Computed values

- Sr3Sn2GeF18 [R32]: GAM mixing energy relative to SrSnF6 and SrGeF6 in the P312 structure 2.193 meV per atom